{"compound": "zincblende indium(III) phosphide", "system": "P-site I (I_P), charge +2, no free-carrier scattering, 1e20 defects/cm³, 300 K, relaxation-time approximation", "method": "PBEsol (partly with r²SCAN force constants) + T-matrix and Boltzmann transport", "remark": "the same calculation in r2SCAN missed its lab check on dopants that give free carriers; the defect's scattering is probably a little low", "frequency below which phonons contribute 50% of κL [THz]": 0.85, "MFP below which phonons contribute 50% of the lattice thermal conductivity [nm]": 560}